{"formula": "orthorhombic K2 Pt1 S1 Se1", "sg": "Pmmm, no. 47", "case": "periodic 1/1 multilayer", "xc": "DFT-PBE", "heat of formation [eV/atom]": -0.93}
{"formula": "tetragonal Al-Sn-Au compound Al₆SnAu", "sg": "P4/nmm, no. 129", "case": "periodic 2/2 multilayer", "xc": "PET-OMat-S (machine-learned potential)", "heat of formation [eV/atom]": 0.01}
{"formula": "BaAgBi", "sg": "P63/mmc", "xc": "DFT-PBE", "heat of formation [eV/atom]": -0.67}
{"formula": "PbCdSeS", "sg": "R3m", "xc": "DFT (LDA)", "heat of formation [eV/atom]": -0.54}
{"formula": "trigonal Mo1 S2 Se2 V1", "sg": "P3m1, no. 156", "xc": "LAK", "remark": "doubtful: it includes the strain energy of another functional's geometry", "heat of formation [eV/atom]": -0.80}
{"formula": "HfTiNb2C2N2", "sg": "P3m1", "case": "1 + 1 superlattice", "xc": "DFT-r2SCAN", "heat of formation [eV/atom]": -1.21}
{"formula": "rhombohedral bismuth ruthenium oxide (BiRuO₃)", "sg": "R3c, no. 161", "xc": "DFT-PBEsol", "heat of formation [eV/atom]": -1.04}
{"formula": "Mo1 S1 Te1", "case": "two-dimensional structure", "xc": "PBE+D3(BJ)", "heat of formation [eV/atom]": -0.47}